Calculations on the reaction PH3(g) + Cl* → PH2* + HCl(g) (exchange with a surface group; the two bonds swap partners) at a surface Si atom on Cl-covered Si(110) (1.25 nm² cell) with HSE06-D3(BJ)//r2SCAN+rVV10 (remark: not checked against measurements; includes the strain of a crowded layer) yield an activation barrier (from the adsorbed state) of 3.22 eV, a transition-state energy (relative to the separated reactants) of 3.03 eV, a reverse barrier (from the adsorbed products) of 2.82 eV and an overall barrier (largest rise from any state to a later one, desorption included) of 3.22 eV. With r2SCAN+rVV10, we obtain for the reaction WF6 → WF5* + F* at a full inhibitor layer of butanethiol (bound by BuSH → C4H9S* + ½ H2; 5.6 per nm²) on bare TiN(100) (1.78 nm² cell) (remark: not checked against measurements; an unconfirmed saddle; its electronic state is in doubt; other bonds change too; the inhibitors move aside, over an unknown barrier; the reference layer relaxed to a lower form) an activation barrier (from the adsorbed state) of 1.42 eV. Calculations on the reaction PhCOOH → C7H5O2* + H* (by C-H scission; PhCOOH = benzoic acid) on bare W(110) surface (cell footprint 1.13 nm²) with RPBE//r2SCAN+rVV10 (remark: r2SCAN+rVV10 missed its lab check on barriers) yield an activation barrier (from the adsorbed state) of 0.97 eV and a transition-state energy (relative to the separated reactants) of -0.51 eV. With rev-vdW-DF2//r2SCAN+rVV10, we obtain for the reaction N-H* + Hf(NMe2)4 → N-Hf(NMe2)3* + HNMe2 (first ligand exchange) on β-Si$_3$N$_4$ (10-10) surface with NH$_2$ and NH densities of 4.5 and 4.5 nm⁻², respectively (cell cross-section 1.32 nm² parallel to the surface) (remark: r2SCAN+rVV10 missed its lab check on barriers) an activation barrier (from the adsorbed state) of 0.29 eV, a transition-state energy (relative to the separated reactants) of -0.57 eV, a reverse barrier (from the adsorbed products) of 0.74 eV and an overall barrier (largest rise from any state to a later one, desorption included) of 0.73 eV. With HSE06-D3(BJ)//r2SCAN+rVV10, we obtain for the reaction Ru(PhEt)(Et-chd) → Ru(PhEt)* + Et-chd (Ru(PhEt)(Et-chd) = (1-ethyl-1,4-cyclohexadiene)(ethylbenzene)ruthenium) on AlN(0001) with 3/4 ML NH$_2$ and 1/4 ML NH$_3$ on the top-layer Al atoms (cell footprint 1.00 nm²) (remark: r2SCAN+rVV10 missed its lab check on barriers; a lower path may exist; crowded by its periodic images; from a constrained structure, not a true saddle; the polar slab has an unscreened field) an activation barrier (from the adsorbed state) of 2.10 eV. Calculations on the etch step (*O)2SiF(OH) + HCl(g) → (*O)2SiClF + H2O(g) (HCl replacing OH) on amorphous SiO$_2$ with an OH coverage of 4.1 nm⁻² (1.45 nm² cell, Si site starting with one 1.59 Å bond to F and 1.59, 1.61 and 1.63 Å bonds to O) with rev-vdW-DF2//r2SCAN+rVV10 (remark: r2SCAN+rVV10 missed its lab check on barriers; one patch of a glass that a learned potential made; one site of one small amorphous model; the reference surface relaxed to a lower form; the surface is metastable, as it has a lower form) yield an activation barrier (from the adsorbed state) of 0.74 eV, a transition-state energy (relative to the separated reactants) of 0.44 eV, a reverse barrier (from the adsorbed products) of 0.61 eV and an overall barrier (largest rise from any state to a later one, desorption included) of 0.76 eV. Calculations on the reaction O-H* + Mo(PhEt)2 → O-Mo(PhEt)(PhEt·H)* (Mo(PhEt)2 = bis(ethylbenzene)molybdenum) on amorphous TiO2 with 4.1 OH per nm² (1.46 nm² cell) with optB88-vdW//r2SCAN+rVV10 (remark: r2SCAN+rVV10 missed its lab check on barriers; a lower path may exist; a spin crossing wasn't calculated; a structure isn't fully relaxed; an electron probably moves on adsorption; its electronic state is in doubt; one patch of a glass that a learned potential made; the adsorbed molecule is an ion; the path was followed in a higher electronic state) yield an activation barrier (from the adsorbed state) of 1.43 eV. With HSE06-D3(BJ)//r2SCAN+rVV10, we obtain for the reaction O-InMe2* + H2O → O-InMe(OH)* + CH4 (co-reactant's ligand exchange; following O-H* + InMe3 → O-InMe2* + CH4; the grafted In is bonded to one O and one OH of the surface) on hydroxylated rutile SnO2(110), with 4.7 terminal OH and 4.7 bridging OH per nm² (1.29 nm² cell) (remark: r2SCAN+rVV10 missed its lab check on barriers; a lower path may exist; sensitive to the slab's thickness) an activation barrier (from the adsorbed state) of 1.23 eV, a transition-state energy (relative to the separated reactants) of 0.50 eV and a reverse barrier (from the adsorbed products) of 1.59 eV. Calculations on the etch step (*C)3SiH + HF(g) + HF(g) → (*C)3SiF + HF(g) + H2(g) (HF replacing H, with a second HF as the proton's relay) on H-terminated 4H-SiC(0001) (one H per surface Si atom) (computational cell spanning 0.98 nm² in the surface plane) with rev-vdW-DF2//r2SCAN+rVV10 (remark: r2SCAN+rVV10 missed its lab check on barriers; on the hexagonally stacked one of this polytype's two terraces) yield an activation barrier (from the adsorbed state) of 1.45 eV, a transition-state energy (relative to the separated reactants) of 1.01 eV and a reverse barrier (from the adsorbed products) of 2.55 eV. With HSE06-D3(BJ)//r2SCAN+rVV10, we obtain for the reaction SiH2* → SiH* + H* (decomposition of an adsorbed fragment; the group's H moves to a surface Ge atom that is two bonds from its site) bridging the two atoms of one dimer (Ge and Ge) on otherwise clean Ge(001)-2×1, strained by +1.5% in its plane (2.64 nm² cell) (remark: r2SCAN+rVV10 missed its lab check on barriers) an activation barrier of 1.52 eV and a reverse barrier of 1.21 eV. With rev-vdW-DF2//r2SCAN+rVV10, we obtain for the reaction Ru(dmbd)(CO)3 → Ru(dmbd)(CO)2* + CO (Ru(dmbd)(CO)3 = tricarbonyl(2,3-dimethylbutadiene)ruthenium) on amorphous MoO$_3$ slab with a surface OH density of 4.1 per nm², modeling the native oxide on molybdenum (cell footprint 1.46 nm²) (remark: r2SCAN+rVV10 missed its lab check on barriers; an approximate top, which may be no true saddle; an electron probably moves on adsorption; its electronic state is in doubt; one patch of a glass that a learned potential made) an activation barrier (from the adsorbed state) of 1.07 eV. With rev-vdW-DF2//r2SCAN+rVV10, we obtain for the reaction MoO2Cl2 → MoOCl2* + O* on Ru(0001), with a full layer of H in fcc hollows (1.01 nm² cell) (remark: r2SCAN+rVV10 missed its lab check on barriers) an activation barrier (from the adsorbed state) of 1.03 eV and a transition-state energy (relative to the separated reactants) of 0.66 eV.